Calculated properties

Task: estimate the WC result for Au2Rh2Ge2Se5S3 in Cm (remark: doubtful: it includes the strain energy of another functional's geometry).
Answer: energy of mixing from AuRhGeS4 and AuRhGeSe4 in the Imma structure -1.800 meV/atom